amorphous SiO2 with 4.1 OH per nm², RuO4 adsorbed on a full inhibitor layer of pivalic acid (bound by tBuCOOH + OH* → C5H9O2* + H2O; 2.8 per nm²), 1.45 nm² cell; transition-state theory on optB88-vdW//r²SCAN+rVV10 (remark: not checked against measurements; one patch of a glass that a learned potential made; the slab has a lower form; with estimated vibrations); Arrhenius E_des for intact molecular desorption at 250 °C: 0.57 eV; log10 of the molecular desorption rate constant in s⁻¹ at 150 °C: 8.6; log10 of the molecular desorption rate constant in s⁻¹ at 250 °C: 10.0; log10 of the molecular desorption rate constant in s⁻¹ at 350 °C: 10.8